DFT results

[HSE06] Zn3GaAlN4 [Cc], neutral Zn-on-Ga antisite, 36-atom cell: theoretical maximum bandgap in the neighbourhood of the Fermi energy = 0.987 eV, theoretical E_LUMO − E_HOMO = 0.866 eV, net spin magnetisation per cell = 1 Bohr magnetons, largest local magnetic moment (spin contribution) = 0.323 Bohr magnetons
[HSE06] ScCu2InO4 [C2/m], Sr substituting for Sc, 1 in 4: theoretical maximum bandgap in the neighbourhood of the Fermi energy = 1.712 eV, theoretical E_LUMO − E_HOMO = 0.355 eV, net spin magnetisation per cell = 1 Bohr magnetons, largest local magnetic moment (spin contribution) = 0.467 Bohr magnetons
[vdW-DF2] CuAu-ordered CuAlSe2 [P-4m2, No. 115]: theoretical maximum bandgap in the neighbourhood of the Fermi energy = 1.379 eV, theoretical E_LUMO − E_HOMO = 1.379 eV [measured: CuAlSe2 (chalcopyrite, I-42d): band gap = 2.7 eV (298 K)]
[GW (G0W0 from r2SCAN)] Cd6SSe2Te3 [Pmm2, No. 25], Te_i^0, supercell size: 24 atoms: theoretical maximum bandgap in the neighbourhood of the Fermi energy = 1.349 eV, theoretical E_LUMO − E_HOMO = 1.349 eV
[HSE06] Cu3P2O8 [R3, No. 146], Vac_P^0 (site 1 of 2), supercell size: 26 atoms (remark: not the ground state; doubtful): theoretical maximum bandgap in the neighbourhood of the Fermi energy = 1.914 eV
[evGW0@r2SCAN] Ag2HgSnS2Se2 [C2, No. 5], Au_Ag, 12.5% Au substitution: theoretical maximum bandgap in the neighbourhood of the Fermi energy = 0.625 eV, theoretical E_LUMO − E_HOMO = 0.625 eV
[r2SCAN+D3(BJ)] RaB2SnO6 [R-3, No. 148], N_O, substitution level 1/18: theoretical maximum bandgap in the neighbourhood of the Fermi energy = 2.155 eV, theoretical E_LUMO − E_HOMO = 2.155 eV
[PBEsol] hafnon (HfSiO4), Si_Hf^0, supercell size: 36 atoms: theoretical maximum bandgap in the neighbourhood of the Fermi energy = 3.373 eV, theoretical E_LUMO − E_HOMO = 3.373 eV [measured: undoped HfSiO4 (amorphous): band gap = 6.0 eV]
[HSE03] Rb2CdGe [Cmcm]: theoretical maximum bandgap in the neighbourhood of the Fermi energy = 0.436 eV, theoretical E_LUMO − E_HOMO = 0.436 eV
[LDA] TlGaO2 [C2/m, No. 12]: theoretical maximum bandgap in the neighbourhood of the Fermi energy = 1.697 eV, theoretical E_LUMO − E_HOMO = 1.697 eV
[HSE06] Ga3AlAs4 [P3m1, No. 156], N_As (site 6 of 8), substitution level 1/24: theoretical maximum bandgap in the neighbourhood of the Fermi energy = 0.660 eV, theoretical E_LUMO − E_HOMO = 0.660 eV [measured: Ga0.75Al0.25As (alloy, F-43m): band gap = 1.81 eV (film, 300 K, direct, reflectivity)]
[PBEsol] Ga7AlP8 [Pm, No. 6]: theoretical maximum bandgap in the neighbourhood of the Fermi energy = 1.355 eV, theoretical E_LUMO − E_HOMO = 1.355 eV
[HSE06] Cs2Li3Br5 [C2/m, No. 12], S_Br (4-fold site), substitution level 1/15: theoretical maximum bandgap in the neighbourhood of the Fermi energy = 2.665 eV, theoretical E_LUMO − E_HOMO = 2.319 eV, net spin magnetisation per cell = 1 Bohr magnetons, largest local magnetic moment (spin contribution) = 0.575 Bohr magnetons
[r2SCAN+rVV10] K3AlO3 [C2/m, No. 12], Vac_O^0 (3-fold site), supercell size: 28 atoms: theoretical maximum bandgap in the neighbourhood of the Fermi energy = 2.100 eV, theoretical E_LUMO − E_HOMO = 2.100 eV
[LDA] Ga7AlAs8 [Cmm2, No. 35], C_As (site 1 of 4), substitution level 1/16: theoretical maximum bandgap in the neighbourhood of the Fermi energy = 0.518 eV, theoretical E_LUMO − E_HOMO = 0.000 eV
[HSE06] SnS2 [Fd-3m, No. 227]: theoretical maximum bandgap in the neighbourhood of the Fermi energy = 2.086 eV, theoretical E_LUMO − E_HOMO = 2.086 eV [measured: SnS2 (P-3m1): band gap = 2.1 eV (n-type)]